Simulation summary

HSE06 on r2SCAN+rVV10 geometries predicts that a freestanding Hf0.5Zr0.5O2 membrane with (100) faces and 6 cation layers, derived from the antipolar orthorhombic Pbca polymorph (indices defined for lattice constants 10.0, 5.2, 5.1 Å, hafnium and zirconium occupying alternate planes, double-sided adsorption with 2 HF per side in a 27 Å² cell) (remark: this method missed its lab check; sensitive to the arrangement of H; the k-mesh can miss a band edge) has an ionisation energy from the bulk band edge (mean of both faces) of 8.90 eV.
r2SCAN+rVV10 predicts that a vacuum-separated Hf0.5Zr0.5O2 (101) slab containing 6 cation planes and constructed from the tetragonal structure (space group P42/nmc) (indexed on a 3.6 × 3.6 × 5.2 Å cell, Hf and Zr in alternate planes, with 2 H2O taken up on each face, doped with 1 La for Hf and 1 interstitial H per 45 Å² cell, dopants in the second cation layer at the face with the higher vacuum level before doping) (remark: not checked against measurements; sensitive to the arrangement of H; the k-mesh can miss a band edge) has an ionisation potential at the surface with the higher vacuum level before doping of 6.86 eV, a surface ionization energy, face with the lower undoped-film vacuum level of 6.90 eV, an EA, face with the higher undoped vacuum level of 2.43 eV, an EA at the face with the lower vacuum level prior to doping of 2.47 eV and a computed band gap (counting any surface states) of 4.43 eV.
one-shot HSE06 on r2SCAN+rVV10 orbitals and geometries gives a free-standing (010) film of 10 cation layers cut from θ (C2/m) Al2O3 (indexed on a 11.8 × 2.9 × 5.6 Å cell, with 3 H2O taken up on each face per 64 Å² cell) (remark: this method missed its lab check; sensitive to the arrangement of H; the k-mesh can miss a band edge) an ionisation energy from the bulk band edge (mean of both faces) of 8.24 eV.